Simulation summary

Crystal  Symmetry  Case  Method  Density of states within about 0.4 eV of the Fermi level [states/eV per atom]
Ti5NbRu6  Immm  neutral N interstitial, 24-atom cell  DFT-HSE06  0.240
ScRhAu2  I-4m2  -  HSE12  0.301